{"formula": "hexagonal InAl2C", "sg": "P6_3/mmc, no. 194", "case": "zinc-for-indium substitution, 1 in 8", "xc": "SOGGA", "DOS near EF (about ±0.4 eV) [states/eV per atom]": 0.192}
{"formula": "GeS2O8", "sg": "C2/m", "case": "N substituting for O (site 2 of 3), 1 in 24", "xc": "r2SCAN+D3(BJ)-ATM", "remark": "doubtful: it includes the strain energy of another functional's geometry", "substitution energy E_sub [eV]": 5.06}
{"formula": "Ti3SnC", "sg": "C2/m", "case": "Ta substituting for Ti (site 2 of 2), 1 in 18", "xc": "r²SCAN", "lattice parameter a [Å]": 8.344, "unit-cell edge length b [Å]": 8.359, "length of lattice vector c [Å]": 4.365, "mean dopant–neighbour distance over the 2 closest atoms [Å]": 2.150, "per-atom volume change ΔV/V0 [%]": 0.517}
{"formula": "cubic HfCu2In", "sg": "Fm-3m, no. 225", "case": "(110) surface plane, 8.9 Å film", "xc": "BEEF-vdW", "work function [eV]": 4.68}
{"formula": "HfVSnS6", "sg": "Cm", "case": "sheet, 2 layers", "xc": "HSEsol", "theoretical bandgap [eV]": 0.97}
{"formula": "imiterite (Ag2HgS2)", "sg": "P2_1/c, no. 14", "case": "(010) surface plane, 11.8 Å film", "xc": "HSE06", "specific surface energy [J m-2]": 0.39}
{"formula": "Cs4RuO4", "sg": "I4/m", "case": "(001) surface, 5.9 Å film", "xc": "PBEsol", "remark": "not the ground state", "ionization potential (IP) [eV]": 1.79}
{"formula": "tetragonal YCuSi", "sg": "P4/nmm, no. 129", "case": "neutral yttrium vacancy, 24-atom cell, from the pure elements", "xc": "HSE06", "remark": "doubtful: it includes the strain energy of another functional's geometry", "energy of formation [eV]": 4.19}
{"formula": "tetragonal Ta4Rh5In", "sg": "P4/mmm, no. 123", "xc": "PBEsol", "formation energy per atom [eV per atom]": -0.47}
{"formula": "PtSe2", "case": "aluminum-for-platinum substitution in a sheet, 1 in 12", "xc": "vdW-DF3-opt1", "theoretical widest gap in the density of states around EF [eV]": 1.230, "theoretical energy separation between the highest filled and lowest empty states [eV]": 0.000}
{"formula": "trigonal Sn3Br2I4", "sg": "P-3m1, no. 164", "case": "antimony-for-tin substitution (next to 3 Br and 3 I), 1 in 12", "xc": "TM", "remark": "doubtful: the moment doesn't fit the electron count, so bands are partly filled on this k-mesh", "M_tot per cell [μB]": 0.556, "largest local spin magnetic moment μ_spin [μB]": 0.156}
{"formula": "Fe2CoPt2Ni", "sg": "P4mm", "case": "(110) surface, 3.7 Å film", "xc": "r²SCAN", "magnetic moment [μB/atom]": 1.70}
{"formula": "triclinic Mn2Fe5", "sg": "P-1, no. 2", "case": "(100) surface plane, 8.7 Å film", "xc": "PET-OMat-S (machine-learned potential)", "specific surface energy [J m-2]": 2.73}
{"formula": "cubic AgSbH6", "sg": "Fm-3m, no. 225", "xc": "PBEsol", "formation energy per atom [eV per atom]": 0.36}
{"formula": "AgBO2", "sg": "C2/m", "case": "Si substituting for B, 1 in 8", "xc": "PBEsol", "substitution energy E_sub [eV]": 1.20}
{"formula": "orthorhombic Fe2CoNi", "sg": "Pmmm, no. 47", "case": "(110) surface plane, 8.1 Å film", "xc": "r²SCAN", "DOS near EF (about ±0.2 eV) [states/eV per atom]": 0.951, "spin polarization near EF [%]": -71.50, "largest local spin magnetic moment μ_spin [μB]": 2.992}
{"formula": "tetragonal ZrPt2Si2", "sg": "P4/nmm, no. 129", "xc": "r2SCAN-L", "DOS near EF (about ±0.2 eV) [states/eV per atom]": 0.428}
{"formula": "YbPtSb", "sg": "F-43m", "case": "neutral Yb-on-Pt antisite, 24-atom cell", "xc": "r2SCAN+rVV10", "DOS near EF (about ±0.4 eV) [states/eV per atom]": 5.182}
{"formula": "tetragonal CaMnRuGe2", "sg": "I-4m2, no. 119", "case": "(100) surface plane, 6.0 Å film", "xc": "PBEsol", "work function [eV]": 4.06}
{"formula": "tetragonal TaV2W3", "sg": "P4/mmm, no. 123", "xc": "PBEsol", "lowest zone-centre optic mode frequency (negative when imaginary) [cm^-1]": 69.74}
{"formula": "rhombohedral Ca4RhAu3", "sg": "R-3m, no. 166", "case": "neutral gold vacancy (8-fold site), 32-atom cell", "xc": "mTASK", "DOS near EF (about ±0.4 eV) [states/eV per atom]": 0.420}
{"formula": "orthorhombic RhIn5", "sg": "Pmma, no. 51", "case": "neutral indium vacancy (site 1 of 4), 24-atom cell, Rh-rich", "xc": "HSE06", "remark": "doubtful: it includes the strain energy of another functional's geometry", "energy of formation [eV]": 0.82}
{"formula": "trigonal VMo2CrN4", "sg": "P3m1, no. 156", "case": "tantalum-for-vanadium substitution, 1 in 4", "xc": "PBEsol", "remark": "doubtful", "largest local spin magnetic moment μ_spin [μB]": 1.030}
{"formula": "monoclinic NiAuTe4", "sg": "P2/m, no. 10", "case": "neutral tellurium vacancy (4-fold site), 24-atom cell", "xc": "HSEsol", "DOS near EF (about ±0.4 eV) [states/eV per atom]": 0.363}